Task: estimate the OFR2 result for WAu5 [Cmmm].
Answer: calculated band gap 0.00 eV

Q: What does DFT (LDA) give for CaSiO$_{2}$S [P4mm]?
A: The calculated band gap is 1.03 eV.

Task: estimate the hybrid DFT (HSE06) result for Ba$_{8}$Si$_{3}$GeO$_{16}$ [Pm].
Answer: calculated band gap 6.21 eV

Q: What does r2SCAN+D3(BJ) give for BaB2GeO6 [R-3] (-0.75% uniaxial strain along [0001])?
A: The calculated band gap is 4.95 eV.